formula, system, theory, remark, mean energy of the second-lowest majority-spin Nb d level in the conduction band (above the valence band edge) [eV], bottom of the second-lowest majority-spin Nb d level in the conduction band (above the valence band edge) [eV], top of the second-lowest majority-spin Nb d level in the conduction band (above the valence band edge) [eV], filling of the second-lowest majority-spin Nb d level in the conduction band [%], share on Nb of the second-lowest majority-spin Nb d level in the conduction band [%]
β-Ga₂O₃ (space group C2/m) doped with 6.3×10²⁰ cm⁻³ Nb substituting for 1.67% of the Ga, "periodic array of neutral dopants, site beside 6 O, at the undoped r2SCAN lattice, site symmetry m, no spin-orbit coupling", LAK on r2SCAN geometries, "not checked against measurements; dopant states pin the Fermi level, so the carrier count is an estimate", 4.32, 4.31, 4.33, 0.0, 75